Computed values

HISS run on silicon-I, substitutional tellurium dopant, net magnetization 0 μB (q = +2), 1 μB (q = +1) (remark: this method missed its lab check) finished: transition level ε(2+/+) measured from the VBM = 1.01 eV, transition level ε(2+/+) measured down from the CBM = 0.41 eV [experiment: Si (Fd-3m): defect level above the valence band = 0.73 eV (for Te, double donor, Te+/Te2+ (A-center), optical threshold, approximate, photo-ESR), defect level below the conduction band = 410.8 meV (for Te, double donor, +/2+, isolated, ground state 1s(A1))]
HSE06 run on K2Au3 [Immm], r2SCAN-relaxed structure, a < b < c finished: specific Sharvin conductance, (111) plane = 0.325 ×10¹⁵ S/m²
PBE0-D3(BJ)//ωB97X-D3(BJ) run on the gas-phase ion-pair formation e⁻ + SiH2Br2 → SiH2Br⁺ + Br⁻ + e⁻ (remark: not checked against measurements) finished: thermochemical reaction threshold ΔE(0 K) = 8.48 eV
ωB97M-V//PBE0-D3(BJ) run on the gas-phase reaction LaCp2(OiPr) → LaCp2 + OiPr (remark: not checked against measurements) finished: bond-breaking enthalpy at 298 K = 484.1 kJ/mol, Gibbs free energy change of the reaction at 298 K and 1 bar = 441 kJ/mol, Gibbs free energy change of the reaction at 500 K and 1 bar = 408 kJ/mol, Gibbs free energy change of the reaction at 700 K and 1 bar = 375 kJ/mol
BEEF-vdW on rescaled rev-vdW-DF2 geometries run on substitutional Ag at the Ti site 1.3 Å below the Al-terminated Al3Ti(110) surface, optimized geometry has Ag off its nominal site (remark: the same calculation in rev-vdW-DF2 missed its lab check on pure metals) finished: ΔE_sub (Ag from Ag(s), Ti to Ti(s)) = 1.56 eV, segregation energy relative to the equivalent site 4.0 Å below the surface (negative if this site is favored) = -0.04 eV
HSE06 run on interstitial O in amorphous In-Ga-Zn oxide (In:Ga:Zn = 5:1:6), at a site where it rests at charge 0 as a peroxide ion, with O bonded to In at 2.20 Å, In at 2.28 Å, In at 2.55 Å, and O bonded to In at 2.23 Å, In at 2.28 Å, Zn at 2.40 Å (remark: a learned potential made the glass; not checked against measurements, and a related check on crystals missed; a single hole may be bound too weakly; one site in one model; includes a lasting rearrangement of the glass) finished: effective correlation energy U = -1.48 eV
PBEsol run on HfO2 in the polar orthorhombic Pca2_1 structure with Al replacing 3.12% and Gd replacing 3.12% of the cations, charge-balanced by vacancies on 1.56% of the O sites, σ = 0, Hf30AlGdO63 SQS (one configuration), homogeneous P reversal through P4_2/nmc (remark: the same calculation in r2SCAN+rVV10 missed its lab check; the tetragonal structure is distorted; real films switch at far lower fields) finished: intrinsic coercive field from max. dE/dP along the path, forward switching = 17.9 MV/cm, intrinsic coercive field from max. dE/dP along the path, backward switching = 14.1 MV/cm
transition-state theory on HSE06-D3(BJ)//r2SCAN+rVV10 run on amorphous SiO2 with 4.1 OH per nm², RuO4 adsorbed on a full inhibitor layer of trimethoxy(phenyl)silane (bound by SiPh(OMe)3 + H* → SiC8H11O2* + CH4O; 2.1 per nm²), less one molecule per cell,, 1.45 nm² cell, gas at 10 Pa (remark: not checked against measurements; one patch of a glass that a learned potential made; the reference layer relaxed to a lower form; the slab has a lower form; with estimated vibrations) finished: base-10 logarithm of the equilibrium fractional coverage of the intact adsorbate at 250 °C, without reactions = -5.8
ωB97X-D3(BJ) run on precursor complex in the gas-phase ligand metathesis of MoI4 with Al(CH3)3 giving Mo(CH3)I3 and Al(CH3)2I, in the S = 1 spin state finished: entropy minus the summed entropies of the isolated reactants, all at 1 bar and 298 K = -148.1 J/(mol K), net Hirshfeld charge on the first reactant moiety = 0.26 e, integrated spin density on the atoms of reactant 1 = 1.99
r2SCAN-D4//PBE0-D3(BJ) run on gas-phase reaction GaBr3 + H2O → GaBr2(OH) + HBr (remark: not checked against measurements) finished: enthalpy of reaction at 298 K = 59.3 kJ/mol
harmonic transition-state theory on rev-vdW-DF2 run on Mo(NH2)(OH)* → Mo(H2O)(NH)* on the Mo/N-terminated β-Mo2N(001) surface (remark: this method missed its lab check on barriers; the program warned about an electronic state) finished: lg(k_fwd/s⁻¹) at 200 °C = -6.8, lg(k_fwd/s⁻¹) at 300 °C = -3.2, lg(k_fwd/s⁻¹) at 400 °C = -0.7
CCSD(T)//ωB97X-D3(BJ) run on gas-phase dissociation GaH2Me → GaH2 + CH3 (remark: not checked against measurements) finished: BDE at 0 K = 3.24 eV
LAK on r2SCAN geometries run on amorphous In-Ga-Zn oxide (In:Ga:Zn = 1:1:4), Zn atom (bonded to 4 O; 3.89 Å from the defect) (the lower in coupling of 2 such) at an O vacancy holding one H (charge -1; as H on metal; the missing O was bonded to 1 In and 3 Zn; nearest metals Ga at 1.5 Å, In at 1.8 Å, Zn at 2.5 Å, Zn at 2.6 Å and Zn at 3.3 Å) (remark: such values missed their lab check; a learned potential made the glass; metals trap two of the electrons, and in HSE06 such forms are almost never as stable as charge +1) finished: ⁶⁷Zn quadrupole coupling constant (C_Q) = -23.0 MHz
HSE06 run on carbon [Fd-3m], boron-boron pair (B_C–B_C), lowest-energy structure taken separately for each charge finished: transition level ε(0/-) measured from the VBM = 1.35 eV, pressure coefficient of the energy separation from the VBM up to the (0/-1) level = -3 meV/GPa, pressure coefficient of the (0/-1) transition level relative to the conduction band, as depth below the CBM = 8 meV/GPa
r2SCAN run on amorphous InGaZnO4 (cooled at 270 K/ps), O atom (bonded to 1 In, 1 Ga and 1 Zn at 1.91 to 2.08 Å), defect-free, quenched sample 5 (remark: such values missed their lab check; a learned potential made the glass) finished: ¹⁷O quadrupole coupling C_Q (eQV_zz/h) = -3.53 MHz, asymmetry parameter of the nuclear quadrupole interaction = 0.86
r2SCAN run on Cu adatom on Al/Cu-terminated D513 Cu2Al3(11-20), surface reconstruction not considered (remark: not checked against measurements; this ideal face wouldn't be stable in equilibrium) finished: effective formation energy for the stoichiometric composition of the bulk at 300 °C, relative to that bulk = 0.09 eV